Simulation summary

isolated TiO2(112) slab of 6 cation layers cleaved from bulk anatase (I41/amd), each surface carrying 4 added H2O per 29 Å² by HSE06 on r²SCAN+rVV10 geometries (remark: not checked against measurements; these methods wrongly put other TiO2 phases below rutile) => E − E(bulk P42/mnm rutile + free H2O) at 0 K -299.1 meV per cation, excess energy of the underlying bulk polymorph over bulk rutile (P42/mnm) -91.7 meV per cation
unsupported 4-cation-layer slab model of the rutile (P42/mnm) GeO2 (110) surface, cell: 2×1, cell area: 36 Å², H2O uptake: 4 per face per cell by r²SCAN+rVV10 (remark: not checked against measurements) => E − E(bulk P42/mnm rutile + free H2O) at 0 K -200.6 meV per cation